## an isolated pair of neutral Co and Ge atoms, lowest electronic state found, relative to the separate atoms
scalar-relativistic PBE0 results
remark: not checked against measurements
interaction energy at a separation of 2 Å: -1.837 eV

## palladium–xenon neutral-atom pair in isolation, lowest-energy electronic solution found, vs. two non-interacting atoms
scalar-relativistic PBE0 results
remark: not checked against measurements
interaction energy at a separation of 0.35 Å: 9176.1 eV
interaction energy at a separation of 0.4 Å: 6368.0 eV
interaction energy at a separation of 0.45 Å: 4616.0 eV
interaction energy at a separation of 0.5 Å: 3429.3 eV
interaction energy at a separation of 0.6 Å: 1945.6 eV
interaction energy at a separation of 0.7 Å: 1129.2 eV

## sodium–bromine neutral-atom pair in isolation, lowest-energy electronic solution found, vs. two non-interacting atoms
scalar-relativistic PBE0 results
remark: not checked against measurements
interaction energy at a separation of 0.5 Å: 793.4 eV
interaction energy at a separation of 0.6 Å: 465.4 eV
interaction energy at a separation of 0.7 Å: 273.1 eV
interaction energy at a separation of 0.8 Å: 162.8 eV
interaction energy at a separation of 0.9 Å: 100.8 eV
interaction energy at a separation of 1 Å: 65.13 eV

## an isolated pair of neutral B and Pt atoms, lowest electronic state found, relative to the separate atoms
scalar-relativistic LDA results
remark: not checked against measurements
interaction energy at a separation of 0.5 Å: 609.4 eV
interaction energy at a separation of 0.6 Å: 341.7 eV
interaction energy at a separation of 0.7 Å: 197.8 eV

## magnesium–strontium neutral-atom pair in isolation, lowest-energy electronic solution found, vs. two non-interacting atoms
scalar-relativistic PBE0 results
remark: not checked against measurements
interaction energy at a separation of 0.2 Å: 8662.3 eV
interaction energy at a separation of 0.25 Å: 5407.0 eV
interaction energy at a separation of 0.3 Å: 3529.1 eV
interaction energy at a separation of 0.35 Å: 2408.9 eV
interaction energy at a separation of 0.4 Å: 1716.6 eV
interaction energy at a separation of 0.45 Å: 1268.4 eV

## an isolated pair of neutral S and Ga atoms, lowest electronic state found, relative to the separate atoms
scalar-relativistic PBE0 results
remark: not checked against measurements
interaction energy at a separation of 0.5 Å: 970.7 eV
interaction energy at a separation of 0.6 Å: 539.4 eV
interaction energy at a separation of 0.7 Å: 301.8 eV
interaction energy at a separation of 0.8 Å: 178.1 eV
interaction energy at a separation of 0.9 Å: 110.6 eV
interaction energy at a separation of 1 Å: 70.87 eV

## helium–titanium neutral-atom pair in isolation, lowest-energy electronic solution found, vs. two non-interacting atoms
scalar-relativistic CCSD(T) results
remark: not checked against measurements
interaction energy at a separation of 2 Å: 0.692 eV
interaction energy at a separation of 2.2 Å: 0.513 eV
interaction energy at a separation of 2.4 Å: 0.373 eV

## an isolated pair of neutral Rb and Hf atoms, lowest electronic state found, relative to the separate atoms
scalar-relativistic CCSD(T) results
remark: not checked against measurements
interaction energy at a separation of 0.45 Å: 4376.1 eV
interaction energy at a separation of 0.5 Å: 3140.7 eV
interaction energy at a separation of 0.6 Å: 1642.0 eV
interaction energy at a separation of 0.7 Å: 922.8 eV
interaction energy at a separation of 0.8 Å: 554.9 eV
interaction energy at a separation of 0.9 Å: 347.1 eV

## aluminum–germanium neutral-atom pair in isolation, lowest-energy electronic solution found, vs. two non-interacting atoms
scalar-relativistic PBE0 results
remark: not checked against measurements
interaction energy at a separation of 1.8 Å: 1.033 eV
interaction energy at a separation of 2 Å: -1.132 eV
interaction energy at a separation of 2.2 Å: -2.168 eV

## ruthenium–rhodium neutral-atom pair in isolation, lowest-energy electronic solution found, vs. two non-interacting atoms
scalar-relativistic CCSD(T) results
remark: not checked against measurements
interaction energy at a separation of 0.9 Å: 317.5 eV
interaction energy at a separation of 1 Å: 188.4 eV
interaction energy at a separation of 1.1 Å: 112.3 eV
interaction energy at a separation of 1.2 Å: 66.42 eV
interaction energy at a separation of 1.3 Å: 38.47 eV
interaction energy at a separation of 1.4 Å: 21.51 eV

## germanium–technetium neutral-atom pair in isolation, lowest-energy electronic solution found, vs. two non-interacting atoms
scalar-relativistic r²SCAN results
remark: not checked against measurements; r2SCAN's free Tc atom has a configuration that isn't the lowest in CCSD(T)
interaction energy at a separation of 1.6 Å: 7.061 eV
interaction energy at a separation of 1.8 Å: -0.051 eV
interaction energy at a separation of 2 Å: -2.747 eV

## scandium–chromium neutral-atom pair in isolation, lowest-energy electronic solution found, vs. two non-interacting atoms
scalar-relativistic MP2 results
remark: not checked against measurements; far from CCSD(T), as second order isn't enough
interaction energy at a separation of 1.1 Å: 34.08 eV
interaction energy at a separation of 1.2 Å: 18.45 eV
interaction energy at a separation of 1.3 Å: 9.929 eV
interaction energy at a separation of 1.4 Å: 4.043 eV